K2Li14Zr3O14 (Immm), calculated at 300 K by r2SCAN meta-GGA → cubic forces at classical thermal displacements percent of harmonic 18, four phonon percent of heat carrying phonons scattering 13, tunnelling percent of conductivity 27
NiSeS (P213), calculated at 300 K by r2SCAN meta-GGA → cubic forces at classical thermal displacements percent of harmonic 16, four phonon percent of heat carrying phonons scattering 5, tunnelling percent of conductivity 2
MgIn2F8 (C2/m), calculated at 300 K by r2SCAN meta-GGA → cubic forces at classical thermal displacements percent of harmonic 19, four phonon percent of heat carrying phonons scattering 11, tunnelling percent of conductivity 10
dicalcium aluminate (Ca2Al2O5) (Fmmm), calculated at 300 K by r2SCAN meta-GGA → cubic forces at classical thermal displacements percent of harmonic 14, four phonon percent of heat carrying phonons scattering 9, tunnelling percent of conductivity 15
Y2NiTiO6 (P21/c), at 300 K by r²SCAN+U → cubic forces at classical thermal displacements percent of harmonic 14, four phonon percent of heat carrying phonons scattering 7, tunnelling percent of conductivity 9
actinium oxychloride (AcOCl) (P4/nmm), calculated at 300 K by r2SCAN meta-GGA → cubic forces at classical thermal displacements percent of harmonic 14, four phonon percent of heat carrying phonons scattering 9, tunnelling percent of conductivity 2
Cs2Ni3Se4 (Fmmm), at 300 K by r²SCAN+rVV10 → cubic forces at classical thermal displacements percent of harmonic 21, four phonon percent of heat carrying phonons scattering 11, tunnelling percent of conductivity 3
WRu3 (P-6m2), calculated at 300 K by r2SCAN meta-GGA → cubic forces at classical thermal displacements percent of harmonic 13, four phonon percent of heat carrying phonons scattering 7, tunnelling percent of conductivity 0.00